Calculated properties

* monoclinic ZrO2 [P2_1/c, no. 14], complex of substitutional fluorine on the oxygen site and substitutional strontium on the zirconium site, charge 0, spin 1/2, on the O site with 3 Zr at a mean 2.09 Å, about C1 symmetry, nucleus: Zr with 7 O at 2.04 to 2.31 Å, 3.94 Å from the atom with the most spin: r2SCAN on HSE06 geometries (remark: this charge is never the stable one; the isotropic part lacks core polarization; in a test radical the isotropic part was over 25% off the all-electron value) axial hyperfine parameter b of ⁹¹Zr (defined by A∥ = a + 2b) -4.16 MHz